First-principles data

Ru(0001) (clean surface), W atom (bonded to 5 Cl, and to 3 Ru of the surface) of intact adsorbed WCl5, surface coverage 0.99 nm⁻² by r²SCAN on r²SCAN+rVV10 geometries (remark: at best metastable, as a reacted form is lower) → Bader charge on W in the ground state 1.63 e, W Bader charge (core-hole state, incl. hole charge) 1.18 e, W atomic spin moment (ground state) 0.84 μ_B, spin moment on the tungsten atom in the core-hole final state -0.01 μ_B, number of electrons gained by the adsorbate on core-hole formation from Bader analysis, which overestimates the charge transfer 1.24
Si2N2O (amorphous), one triplet O2 molecule, at the limiting aperture of a single model cell, centered 1 Å from the closest atom of the undeformed glass, with a nearest contact of 2.14 Å from diffusant O to network O by r²SCAN on r²SCAN+rVV10 geometries (remark: not checked against measurements; a learned potential made the glass; the search can miss sites where the gas takes an electron or reacts; for the intact gas, which may also react with the glass; the gas reacts beyond the saddle; the gas is partly an ion, which semilocal DFT favours; another electronic state may be lower) → bottleneck energy of the easiest permeation path through the glass, relative to the permeant in vacuum 5.62 eV, diffusion activation energy E_D (maximum along the most favourable pathway through the glass, measured from the most stable site) 5.34 eV
gaseous HCS, name: thioformyl radical by PBE0-D3(BJ)//ωB97X-D3(BJ) → adiabatic ionization potential 7.83 eV
the reaction CCN* → C2* + N* on Al/Rh-terminated RhAl(110) by rev-vdW-DF2 → TS C···N distance (bond cleavage) 1.92 Å, modulus of the imaginary harmonic frequency of the transition structure on a rigid slab 475 cm-1, net Bader charge of the adsorbate at the transition state -2.58 e, ZPE correction to the forward barrier -0.08 eV
Cu(111) slab with adsorbed atomic Zn by r²SCAN+rVV10//rev-vdW-DF2 (remark: the same calculation in rev-vdW-DF2 missed its lab check on binding energies) → adsorption Gibbs free energy ΔG_ads(T, p) at T = 200 °C and p = 10 Pa, harmonic approximation -0.58 eV, adsorption Gibbs free energy ΔG_ads(T, p) at T = 300 °C and p = 10 Pa, harmonic approximation -0.38 eV, adsorption Gibbs free energy ΔG_ads(T, p) at T = 400 °C and p = 10 Pa, harmonic approximation -0.19 eV
Nb [Im-3m], impurity-diffusion jump of one silicon atom into a neighboring niobium vacancy, d = 2.86 Å, Δ(x, y, z) = (0.5, 0.5, 0.5) in fractional coordinates by DFT (PBEsol) (remark: not checked against measurements) → migration barrier 0.76 eV
non-crystalline InGaZnO4 formed by cooling at 3 kelvin per picosecond, O atom (bonded to 2 Ga and 1 Zn; 2.28 Å from the defect) at an O vacancy holding one H (charge -1; as H on metal; the missing O was bonded to 2 Ga and 1 Zn; nearest metals Zn at 1.4 Å, Ga at 1.4 Å, Ga at 2.0 Å, Zn at 3.4 Å and Zn at 3.7 Å) by DFT (r2SCAN) (remark: not checked against measurements; a learned potential made the glass; it may ionize in a larger cell; metals trap two of the electrons, and in HSE06 such forms are almost never as stable as charge +1; without the cell's charged background, about 0.2 eV higher per unit of positive charge; with the core hole its sign may differ) → O 1s XPS binding energy shift (initial-state approximation) referenced to the mean of all O sites in the defect-free film -0.10 eV, initial-state O 1s core-level shift (CLS) from the same atom's binding energy in the pristine structure 0.48 eV
F-covered amorphous HfO2 (6.7 F atoms/nm²), reaction Hf(NMe2)* + F* + Ga(NMe2)3(g) → Hf(NMe2)2* + GaF(NMe2)2(g) at a top Hf atom (originally bonded to 5 F and 1 O), 1.19 nm^2 surface supercell by RPBE//r²SCAN+rVV10 (remark: not checked against measurements; one patch of a glass that a learned potential made; the surface is metastable, as it has a lower form) → ΔE_rxn for the ligand-uptake step 0.29 eV
tetragonal (P42/nmc) Hf0.5Zr0.5O2 with C on 3.12% of the cation sites, stress-free, one quasi-random Zr16Hf15CO64 cell by HSE06 on r²SCAN+rVV10 geometries (remark: not checked against measurements; the tetragonal cell is distorted, and is tetragonal only on average) → offset of the highest occupied level from that of the polar Pca2_1 phase, aligned at the anions -0.17 eV, CBM relative to the polar Pca21 phase's CBM, anion-aligned 0.31 eV
anatase-type TiO2, (100) film at -2% biaxial strain, space group Imma, the ideal anatase cell's axes, single domain at 0 K and fixed strain by DFT (PBEsol) (remark: the same calculation in r2SCAN+rVV10 missed its lab check) → large-signal ε_r (E ⊥ film plane, ±1 MV/cm) 85.1, change in out-of-plane polarization from 0 to 1 MV/cm 7.45 μC/cm2, stored energy density at an out-of-plane field of 1 MV/cm 3.65 J/cm³
alpha-AlB4Lu, crystal structure from r2SCAN, cell edges c, a, b in order of increasing length by r²SCAN + SOC + Boltzmann transport with a constant mean free path (remark: not checked against measurements) → orbital magnetoresistance with the field perpendicular to the current (three-axis average, field × mean free path = 100 T nm) 5.4 %, orbital magnetoresistance with the field perpendicular to the current (three-axis average, field × mean free path = 1000 T nm) 79 %, orbital LMR at B × MFP = 100 T nm (mean of three axes) 2.0 %, orbital LMR at B × MFP = 1000 T nm (mean of three axes) 18 %
perovskite CaTiO3:La,Al (6 La_Ca + 6 Al_Ti per 8 f.u.), one quasi-random cell, stress-free, space group Amm2, pseudocubic axes a ≤ b ≤ c, single domain at 0 K and fixed strain by DFT-LDA (remark: not checked against measurements; r2SCAN+rVV10 overestimates undoped CaTiO3's permittivity) → large-signal ε_r (E ∥ a, ±1 MV/cm) 37.2, change in a-axis polarization from 0 to 1 MV/cm 3.20 μC/cm2, energy storage density at 1 MV/cm along the a axis 1.61 J/cm³